First-principles data

When Li2CrO4 (R-3) is measured, the formation enthalpy is -331.9 kcal/mol (298 K). Calculations on cubic Li2CrO4 (#227) with r²SCAN+U yield an enthalpy of formation of -2.1 eV per atom. With r2SCAN, we obtain for monoclinic FeAlO2(OH)2 (#6) a magnetization M of 0.0 μ_B/atom.